DFT (PBE) predicts that CdGeBi₂ [P4̄m2] has a density of states within about 0.4 eV of the Fermi level of 0.512 states/eV per atom.

r2SCAN meta-GGA predicts that a substitutional Zn impurity at the Co site (Zn_Co) in FeSi-type cobalt monosilicide (1 of 16 replaced) (remark: doubtful: the moment doesn't fit the electron count, so bands are partly filled on this k-mesh) has a net spin moment of the cell of 0.545 μB and a largest spin moment on one atom of 0.069 μB.

DFT-LDA gives a neutral vanadium-on-W antisite (site 1 of 2) in W₂MoVS₈ [Pmm2] (supercell size: 24 atoms, reference: pure elements) (remark: doubtful: it includes the strain energy of another functional's geometry) a defect formation energy of 0.03 eV.

HSE06@PBE predicts that a sheet of MgSn3O4 [I4mm] (2 layers) has a computed band gap of 2.23 eV.

PET-OMAD-S (machine-learned potential) gives a substitutional La impurity at the Ba site (La_Ba) in Ba₃N [P6₃/mcm] (1 of 18 replaced) a substitution energy of 0.01 eV.

PET-MAD-S 1.6 (machine-learned potential) predicts that Na2LiSc3N3Cl3 [Cm] has a transverse speed of sound in a polycrystal of 3.859 km/s and an elastic Debye temperature of 509.9 K.

DFT (PBEsol) gives a CoNiGeSi(001) slab [P2₁/m] (film thickness 17.5 Å) a computed band gap of 0.00 eV.

DFT (PBE) gives a neutral S interstitial in Sn2S3Se [Ima2] (24-atom cell, from the pure elements) a defect formation energy of 1.02 eV.

DFT-LDA predicts that the (010) surface of HfSiO₄ (hafnium orthosilicate) [Cmmm] (film thickness 12.9 Å) has a mean distance to the nearest neighbour of 1.834 Å, a distance between the film's outermost nuclei of 12.23 Å and a shortest distance between two atoms of 1.728 Å.

MACE-MPA-0 (machine-learned potential) gives a Mg₂CdZnO₄(110) slab [P4mm] (film thickness 4.4 Å) a surface energy of 0.64 J/m².

DFT (PBE) gives BaSeS [Cc] a lowest optical phonon at the zone centre (negative if imaginary) of 51.72 cm⁻¹.

vdW-DF-cx gives Li₄SiCPN₃ [Amm2] an energy of formation of -0.37 eV per atom.